According to r²SCAN+rVV10, YKGeS4 (P2_1) (calculated at 600 K) has a frequency below which heat is carried in 100 nm grains (50%) of 41 cm-1 and a frequency below which heat is carried in 100 nm grains (90%) of 171 cm-1.